r²SCAN gives LaMg2Ag4 (I4/mmm) a width of the hyperbolic region of 0.00 eV and an average interband contribution to Im(ε) in the 800–2500 nm range of 35.
r²SCAN gives tetragonal MgCuAg2 (I-4m2, #119) a width of the hyperbolic region of 0.00 eV and an average interband contribution to Im(ε) in the 800–2500 nm range of 13.